{"compound": "reaction Ir(CH2CHCHCH2)(Cp)* → Ir(CH2CHCCH2)(Cp)* + H* on Ir(211) precovered with 7.7 O per nm²", "system": "surface cell area 1.82 nm²", "method": "RPBE//rev-vdW-DF2", "remark": "the barrier may be too high, as the path starts above the reactants' lowest state", "apparent activation energy relative to the gas-phase reactant [eV]": 1.95}
{"compound": "MoF6* → MoF5* + F* on Mo(321) precovered with 10.8 O/nm²", "system": "surface cell area 1.11 nm²", "method": "rev-vdW-DF2", "remark": "this method missed its lab check on clean surfaces' barriers; the layer rearranges into a higher form than its reference, and a lower one may exist; further bonds break past the saddle", "apparent activation energy relative to the gas-phase reactant [eV]": -1.36}
{"compound": "the reaction Ni(iPr-amd)2* → Ni(iPr-amd)* + iPr-amd* on Al/Ni-terminated NiAl(110) precovered with 1.8 CH3CH(CH2)CH3 per nm²", "system": "1.64 nm² cell, iPr-amd: N,N'-diisopropylacetamidinate", "method": "optB88-vdW//rev-vdW-DF2", "remark": "the same calculation in rev-vdW-DF2 missed its lab check on clean surfaces' barriers; the barrier may be far too high, as the path may not begin at the reactant's lowest pose; the surface itself rearranges; the layer rearranges into a higher form than its reference, and a lower one may exist; any barrier to entering the layer is left out", "apparent activation energy relative to the gas-phase reactant [eV]": -0.81}
{"compound": "reaction HI* → H* + I* on Ru(0001) precovered with 1.3 dmpd per nm²", "system": "1.59 nm² cell, dmpd: 2,4-dimethylpentadienyl", "method": "RPBE//rev-vdW-DF2", "remark": "any barrier to entering the layer is left out; the saddle is mainly another motion than the bond's breaking", "apparent activation energy relative to the gas-phase reactant [eV]": 0.12}
{"compound": "the reaction N2H4* → NH2NH* + H* on Rh(111) precovered with 11.9 F per nm²", "system": "1.01 nm² cell", "method": "r2SCAN+rVV10//rev-vdW-DF2", "remark": "the same calculation in rev-vdW-DF2 missed its lab check on clean surfaces' barriers; a lower path, on which other bonds change too, may exist; any barrier to entering the layer is left out; the slab's lower magnetic state isn't used", "apparent activation energy relative to the gas-phase reactant [eV]": -1.05}
{"compound": "the reaction Ni(dmap)2* → Ni(CH3N(CH3)CHCH(CH3)O)(dmap)* + H* on Ni/Si-terminated NiSi(111) precovered with 2.6 N(CH3)2 per nm²", "system": "1.54 nm² cell, dmap: 1-dimethylamino-2-propoxide", "method": "rev-vdW-DF2", "remark": "this method missed its lab check on clean surfaces' barriers; the layer rearranges into a higher form than its reference, and a lower one may exist; any barrier to entering the layer is left out", "apparent activation energy relative to the gas-phase reactant [eV]": -0.47}
{"compound": "decomposition of AlH(CH3)2* to Al(CH3)2* + H* over aluminum-terminated RuAl(100) with preadsorbed oxygen (16.7 atoms/nm²)", "system": "surface cell area 1.07 nm²", "method": "r2SCAN+rVV10//rev-vdW-DF2", "remark": "the same calculation in rev-vdW-DF2 missed its lab check on clean surfaces' barriers; the layer has a lower arrangement that the search missed; the surface itself rearranges; the layer rearranges into a lower form than its reference; only an estimate, as no saddle converged", "apparent activation energy relative to the gas-phase reactant [eV]": -2.33}